According to GGA-PBEsol, a neutral Mo vacancy (site 2 of 2) in MoN (space group P63/mmc) (32-atom cell, N-rich) has a defect formation energy of -0.95 eV.
According to LDA, the neutral V_Ga defect (next to 1 Ga and 3 S) in ordered GaSe0.5S0.5 (space group P-6m2) (32-atom cell, from the pure elements) (remark: doubtful: it includes the strain energy of another functional's geometry) has a defect formation energy of 3.23 eV.
At the BLYP level, the neutral V_W defect in W2MoSi6 (space group Fmmm) (27-atom cell, from the pure elements) (remark: doubtful: it includes the strain energy of another functional's geometry) shows a defect formation energy of 2.33 eV.
According to r²SCAN, the neutral V_Te defect (site 1 of 2) in 3R-MoTe2 (36-atom cell, Mo-rich) (remark: doubtful: it includes the strain energy of another functional's geometry) has a defect formation energy of 2.11 eV.
At the PET-OMat-S (machine-learned potential) level, a neutral Zr vacancy in ZrTi2N3 (space group P-3m1) (24-atom cell, from the pure elements) shows a defect formation energy of 2.72 eV.
At the LDA level, the neutral V_S defect in 1T-SnSSe (27-atom cell, from the pure elements) (remark: doubtful: it includes the strain energy of another functional's geometry) shows a defect formation energy of 1.76 eV.
At the PET-OMat-S (machine-learned potential) level, a neutral Ru vacancy (site 2 of 2) in Ru2Si (space group Pnma) (24-atom cell, Ru-rich) shows a defect formation energy of 1.61 eV.
At the GGA-PBEsol level, the neutral Zn_i defect in ordered Mg0.75Zn0.25S (space group Pm-3m) (32-atom cell, from the pure elements) shows a defect formation energy of 1.98 eV.